Crystal, Case, Method, Mean In–O(hydroxo) distance [angstrom], Mean bond length ⟨In–Ow⟩ [angstrom], Mean H-bond count with outer waters (solute as donor), Mean count of accepted hydrogen bonds from outer-sphere water
[In(OH)4(H2O)]⁻ in aqueous solution, "triangular bipyramid, multiplicity 1", B3LYP-D4/C-PCM with 12 explicit outer waters, 2.109, 2.388, 5, 7.5